Simulation summary

compound & system & functional & remark & result \\
\hline
unsupported (100) nanosheet comprising 8 cationic layers of t-ZrO$_2$ (P42/nmc) & planes indexed using lattice constants 3.6, 3.6, 5.2 Å, surface oxygen replaced by NH, 1 on each face of the 37 Å² cell & r2SCAN+rVV10 & not checked against measurements; it may have no barrier to the lower form; only metastable & Δd_1,2/d$_{bulk}$ (cation layers counted from the surface, average of both surfaces) -15.9 %; Δd_2,3/d$_{bulk}$ (cation layers counted from the surface, average of both surfaces) 5.6 %; Δd_3,4/d$_{bulk}$ (cation layers counted from the surface, average of both surfaces) -0.1 %; Δd_4,5/d$_{bulk}$ (cation layers counted from the surface, average of both surfaces) -0.4 % \\
a free-standing (011) film of 8 cation layers cut from polar orthorhombic (Pca21) Hf0.5Zr0.5O2 & polar axis c, Hf and Zr in alternate planes, 1×2 cell, with 1 × (OH⁻ added on the positive face and H⁺ added on the negative face) per 75 Å² cell & r2SCAN+rVV10 & not checked against measurements & percent change in the distance between cation planes 1 and 2 with respect to the bulk (counting from the positively polarized surface) -26.8 %; percent change in the distance between cation planes 2 and 3 with respect to the bulk (counting from the positively polarized surface) 18.0 %; percent change in the distance between cation planes 3 and 4 with respect to the bulk (counting from the positively polarized surface) -7.4 %; percent change in the distance between cation planes 4 and 5 with respect to the bulk (counting from the positively polarized surface) 5.4 %; percent change in the distance between cation planes 5 and 6 with respect to the bulk (counting from the positively polarized surface) -3.2 %; percent change in the distance between cation planes 6 and 7 with respect to the bulk (counting from the positively polarized surface) 9.3 % \\
substrate-free HfO$_2$ film 5 cation layers thick, cut parallel to the (010) plane of the non-polar Pbcn crystal & indexed with a = 4.9 Å, b = 5.7 Å, c = 5.2 Å, no adsorbates & r2SCAN+rVV10 & this method missed its lab check & Δd_1,2/d$_{bulk}$ (cation layers counted from the surface, average of both surfaces) -2.1 %; Δd_2,3/d$_{bulk}$ (cation layers counted from the surface, average of both surfaces) -0.6 % \\
a free-standing (001) film of 7 cation layers cut from α-PbO2-type (Pbcn) TiO2 & indexed on a 4.5 × 5.5 × 4.9 Å cell, bare & r2SCAN+rVV10 & this method missed its lab check & Δd_1,2/d$_{bulk}$ (cation layers counted from the surface, average of both surfaces) -3.1 %; Δd_2,3/d$_{bulk}$ (cation layers counted from the surface, average of both surfaces) 1.7 %; Δd_3,4/d$_{bulk}$ (cation layers counted from the surface, average of both surfaces) -0.5 % \\